[r2SCAN+rVV10] Ta5Se2 (I4/mmm, no. 139): net magnetic moment μ = 0.00 μB per atom
[r2SCAN+rVV10] Mg3Ag4In (R-3m): shear modulus = 32 GPa, Young's modulus E = 84 GPa
[DFT (PBEsol)] Hf6Al2N (Fm-3m, no. 225): formation energy per atom = -0.59 eV per atom
[r2SCAN+rVV10] Sc5CN4 (I4/m), (310) surface: workfunction = 4.24 eV
[hybrid DFT (HSE06)] ZnTiNb2O8 (C2/c, no. 15): calculated direct band gap = 4.58 eV
[DFT (r2SCAN)] Y2Pd3Au4 (Cmcm, no. 63), nonmagnetic calculation: formation energy per atom = -0.76 eV per atom
[DFT (r2SCAN)] Ba3SrTa2O9 (P-3m1, no. 164), (01-12) surface: E_vac − E_VBM = 5.38 eV
[r2SCAN+rVV10] Pb23Sn8VTe32 (Cm): formation energy per atom = -0.43 eV per atom